1. LuTl$_{2}$KF$_{6}$ (space group No. 225): HSE net moment 0.00 μB/atom
2. PtNbGe (space group No. 62): GGA-PBE net moment 0.00 μB/atom
3. AuBa$_{2}$As (space group No. 11): r²SCAN net moment 0.00 μB/atom
4. Rb2AgPtBr6 (space group P-1): HSEsol net moment 0.00 μB/atom
5. Ti2AlB6 (space group R-3m): GGA-PBE net moment 0.00 μB/atom
6. Sn$_{2}$AuCu (space group No. 164): GGA-PBEsol net moment 0.00 μB/atom
7. Ni$_{6}$H (space group No. 148): r²SCAN net moment 0.54 μB/atom
8. SnCrKS$_{4}$ (space group No. 6): r²SCAN net moment 0.00 μB/atom